DFT results

Formula; Space group; Case; Functional; Remark; Surface energy [J m⁻²]
TcPdAl₂; P4/mmm; (3 1 1) surface; DFT-r2SCAN; -; 2.33
Zr2Ge; I4/mcm; (110) surface; DFT-r2SCAN; -; 2.25
Ca11Al14O32; C2; (010) surface; DFT-r2SCAN; may be polar; 1.39
Zr₂CuSb₃; P-4m2; (0 0 1) surface; r2SCAN+rVV10; -; 0.89
N₂SeS₂O₂; C2/c; (1 1 -1) surface; r2SCAN+rVV10; -; 0.21
Ce₂Ni₅B₄; C2/m; (0 0 1) surface, spin-restricted; RPBE; -; 1.27
Ta₄Cu₃; P6/mmm; (10-13) surface; DFT-r2SCAN; -; 2.48
MgNiGeO4; Pnma; (100) surface; r2SCAN+U; -; 1.22
In₅Bi₂Te; I4/mcm; (1 1 2) surface; r2SCAN+rVV10; -; 0.45
HfIrCu; Imma; (103) surface; DFT-r2SCAN; -; 2.28
Tl₂Pt₂O₇; Fd-3m; (1 1 1) surface; DFT-r2SCAN; may be polar; 1.56
CsCl-type TmCd; -; (2 1 1) surface; DFT-r2SCAN; -; 1.24